DFT results

According to PBEsol, Ca4AsSeSCl (No. 119) (uniaxial strain ∥ [100]: -0.5%) has an energy relative to the unstrained cell of 0.218 meV/atom and a uniaxial stress, positive in tension of -0.580 GPa.

According to GFN1-xTB (tight binding), W2Mo2S7Se (No. 156) ((0001) in-plane biaxial strain of +1.5%) (remark: doubtful: it relaxed to a cell whose proportions differ from the given one's by over 8%) has an energy relative to the unstrained cell of 5.021 meV/atom and a mean in-plane stress, positive in tension of 2.973 GPa.

At the PET-OMAD-S (machine-learned potential) level, HfAuAl (No. 216) ((001) in-plane biaxial strain of +1%) shows an energy relative to the unstrained cell of 2.619 meV/atom and a mean in-plane stress, positive in tension of 2.100 GPa.

At the PET-OMat-S (machine-learned potential) level, K3HCl2 (No. 164) (uniaxial strain ∥ [11-20]: +0.75%) shows an energy relative to the unstrained cell of 0.099 meV/atom and a uniaxial stress, positive in tension of 0.141 GPa.

At the r2SCAN level, FrKF2 (No. 166) ((0001) in-plane biaxial strain of -2.4%) shows an energy relative to the unstrained cell of 4.028 meV/atom and a mean in-plane stress, positive in tension of -1.158 GPa.

According to PBEsol, InAl4P3As2 (No. 44) ((001) in-plane biaxial strain of -1.2%) has an energy relative to the unstrained cell of 2.271 meV/atom and a mean in-plane stress, positive in tension of -1.377 GPa.

At the PBEsol level, InBN2 (No. 115) (uniaxial strain ∥ [001]: -1.5%) shows an energy relative to the unstrained cell of 2.317 meV/atom and a uniaxial stress, positive in tension of -4.777 GPa.

At the PET-OMat-S (machine-learned potential) level, Cu3Au-type Pt3Sn ((001) in-plane biaxial strain of +2%) shows an energy relative to the unstrained cell of 7.106 meV/atom and a mean in-plane stress, positive in tension of 3.259 GPa.

According to PBEsol, Sc3AlN4 (No. 65) ((001) in-plane biaxial strain of -1%) has an energy relative to the unstrained cell of 3.390 meV/atom and a mean in-plane stress, positive in tension of -5.158 GPa.

According to PET-OMat-S+D3(BJ) (machine-learned potential), In3Al2P2As3 (R3m) (-1% biaxial strain in the (0001) plane) has an energy relative to the unstrained cell of 2.174 meV/atom and a mean in-plane stress, positive in tension of -1.393 GPa.

At the LDA level, Al2NP (No. 160) ((0001) in-plane biaxial strain of -1.2%) shows an energy relative to the unstrained cell of 3.052 meV/atom and a mean in-plane stress, positive in tension of -2.780 GPa.

According to vdW-DF-cx, beta-Ga2O3 (No. 12) ((010) in-plane biaxial strain of +3%) has an energy relative to the unstrained cell of 18.93 meV/atom and a mean in-plane stress, positive in tension of 8.989 GPa.

At the TM level, 2H-YCuO2 ((0001) in-plane biaxial strain of +1%) shows an energy relative to the unstrained cell of 1.313 meV/atom and a mean in-plane stress, positive in tension of 1.739 GPa.

According to r2SCAN, In4P3As (No. 156) (uniaxial strain ∥ [0001]: +2.4%) has an energy relative to the unstrained cell of 5.376 meV/atom and a uniaxial stress, positive in tension of 2.714 GPa.

According to PBEsol, Ba3SrTa2O9 (P-3m1) (+1.2% biaxial strain in the (10-10) plane) has an energy relative to the unstrained cell of 2.352 meV/atom and a mean in-plane stress, positive in tension of 2.011 GPa.

At the PBEsol level, kesterite Cu2ZnGeS4 (I-4) (+3% biaxial strain in the (110) plane, other dimensions held) shows an energy relative to the unstrained cell of 19.10 meV/atom and a mean in-plane stress, positive in tension of 5.241 GPa.

According to optB88-vdW, wurtzite CdS (P63mc) (+1% uniaxial strain along [0001]) has an energy relative to the unstrained cell of 0.406 meV/atom and a uniaxial stress, positive in tension of 0.627 GPa.

According to MACE-MPA-0 (machine-learned potential), SnC (No. 136) (uniaxial strain ∥ [001]: -0.5%) has an energy relative to the unstrained cell of 0.200 meV/atom and a uniaxial stress, positive in tension of -0.744 GPa.

At the LDA level, MgCaO2 (No. 166) ((0001) in-plane biaxial strain of -2.4%) shows an energy relative to the unstrained cell of 13.29 meV/atom and a mean in-plane stress, positive in tension of -8.069 GPa.

According to r2SCAN, 4H-ZnS ([11-20] axis strained by +2.4%, remaining dimensions unchanged) has an energy relative to the unstrained cell of 4.395 meV/atom and a uniaxial stress, positive in tension of 2.941 GPa.

According to CHGNet 0.3.0 (machine-learned potential), LiGaSeS (No. 24) ((001) plane strained biaxially by +1.5%, remaining dimensions unchanged) has an energy relative to the unstrained cell of 1.960 meV/atom and a mean in-plane stress, positive in tension of 0.934 GPa.

At the PBEsol level, ZrSi2C3 (No. 44) ((100) in-plane biaxial strain of -2.4%) shows an energy relative to the unstrained cell of 20.31 meV/atom and a mean in-plane stress, positive in tension of -11.43 GPa.

According to HSE06, Cu2GeS2Se (No. 44) ((001) plane strained biaxially by +1%, remaining dimensions unchanged) has an energy relative to the unstrained cell of 1.850 meV/atom and a mean in-plane stress, positive in tension of 1.477 GPa.

At the PET-MAD-S 1.6 (machine-learned potential) level, K4SeSO6 (P3m1) (-3% biaxial strain in the (0001) plane, other dimensions held) shows an energy relative to the unstrained cell of 9.256 meV/atom and a mean in-plane stress, positive in tension of -2.892 GPa.